Computed values

transition-state theory on rev-vdW-DF2//r²SCAN+rVV10 predicts that the reaction [C6H6N]* + Hf(OiPr)4 → OiPr* + [C6H6N]Hf(OiPr)3 (Hf(OiPr)4 = tetraisopropoxohafnium) at a full inhibitor layer of aniline (bound by aniline + OH* → C6H6N* + H2O; 4.2 per nm²), less one molecule per cell, on amorphous HfO2 with 6.7 OH per nm² (1.19 nm² cell, gas at 10 Pa) (remark: not checked against measurements; crowded by its periodic images; from a constrained structure, not a true saddle; one patch of a glass that a learned potential made; with estimated vibrations) has an Arrhenius E_a of the reaction from the adsorbed state at 250 °C of 0.72 eV and a base-10 logarithm of the unimolecular rate constant from the adsorbed state in s⁻¹ at 250 °C of 2.2. transition-state theory on optB88-vdW//r²SCAN+rVV10 gives the reaction O-H* + Ru(C6H6)(chd) → O-Ru(C6H6)(chd·H)* (Ru(C6H6)(chd) = (benzene)(1,3-cyclohexadiene)ruthenium) on O-terminated TiN(111) with 1 ML O on the sites of the next N layer and H on 1/3 of the O atoms (0.93 nm² cell, gas at 10 Pa) (remark: r2SCAN+rVV10 missed its lab check on sticking probabilities; a lower path may exist; the saddle may be that of another motion) an Arrhenius E_a of the reaction from the adsorbed state at 250 °C of 1.41 eV, a base-10 logarithm of the unimolecular rate constant from the adsorbed state in s⁻¹ at 250 °C of -0.2, a log10 of the reverse rate constant in s⁻¹ at 250 °C of 3.8 and a log₁₀ of the forward reaction rate per surface site (s⁻¹) at 250 °C, back reaction ignored of -4.7. transition-state theory on ωB97M-V//r²SCAN+rVV10 gives the reaction C10H23Si* + H2O → C10H24OSi + H* at a full inhibitor layer of (dimethylamino)dimethyl(octyl)silane (bound by SiMe2(nOct)(NMe2) + H* → SiC10H23* + C2H7N; 2.8 per nm²) on amorphous SiO₂ film surface with an areal OH density of 4.1/nm² (1.45 nm² cell, gas at 10 Pa) (remark: r2SCAN+rVV10 missed its lab check on layers' densities and losses; one patch of a glass that a learned potential made; the reference surface relaxed to a lower form; the slab has a lower form) an Arrhenius E_a of the reaction from the adsorbed state at 250 °C of 1.18 eV, a base-10 logarithm of the unimolecular rate constant from the adsorbed state in s⁻¹ at 250 °C of -1.5, a log10 of the reverse rate constant in s⁻¹ at 250 °C of 1.6, an Arrhenius-form activation energy for release of the gaseous product from the surface at 250 °C of 1.36 eV, a log10(k_des/s⁻¹) of the gaseous product at 250 °C of 6.4 and a decadic logarithm of the reaction probability per incident molecule at 250 °C of -13.7.